Computed values

DD-PBE0 on HSE06 geometries predicts that substitutional titanium (Ti_{Si}) in diamond cubic Si (charge -1, spin 1/2, about D2d symmetry, nucleus: Si with 4 Si at 2.34 to 2.36 Å, 3.87 Å from the atom with the most spin, mean of 4 alike) (remark: sensitive to the k-mesh; the isotropic part lacks core polarization) has an isotropic ²⁹Si hyperfine coupling a of -0.19 MHz and an axial ²⁹Si hyperfine coupling b (A∥ = a + 2b) of -0.10 MHz. r2SCAN on HSE06 geometries predicts that a defect pair of an aluminum-on-silicon substitution and a carbon-on-nitrogen substitution (Al_{Si}–C_{N}) in β-Si3N4 (P6_3/m) (charge +1, spin 1/2, on the N site with 3 Si at a mean 1.73 Å, about C1 symmetry, nucleus: Si with 3 N at 1.71 to 1.73 Å and 1 C at 1.93 Å, 1.93 Å from the atom with the most spin, the higher in isotropic coupling's size of 2 such) (remark: the isotropic part lacks core polarization) has an isotropic ²⁹Si hyperfine coupling a of 21.2 MHz and an axial ²⁹Si hyperfine coupling b (A∥ = a + 2b) of -1.67 MHz. DD-PBE0 on HSE06 geometries gives a defect pair of a carbon interstitial and the oxygen interstitial (C_{i}–O_{i}) in 4H-SiC (4H polytype, charge -1, spin 1/2, about Cs symmetry, nucleus: Si with 4 C at 1.76 to 1.89 Å, 1.76 Å from the atom with the most spin) (remark: the isotropic part lacks core polarization) an isotropic ²⁹Si hyperfine coupling a of 27.4 MHz and an axial ²⁹Si hyperfine coupling b (A∥ = a + 2b) of 0.63 MHz. PBEsol on HSE06 geometries predicts that a defect pair of a boron-on-silicon substitution and a germanium-on-silicon substitution (B_{Si}–Ge_{Si}) in alpha-quartz SiO2 (P3_221) (charge 0, spin 1/2, about C1 symmetry, nucleus: Si with 4 O at 1.61 Å, 4.26 Å from the atom with the most spin) (remark: the isotropic part lacks core polarization) has an isotropic ²⁹Si hyperfine coupling a of -0.05 MHz and an axial ²⁹Si hyperfine coupling b (A∥ = a + 2b) of -0.28 MHz.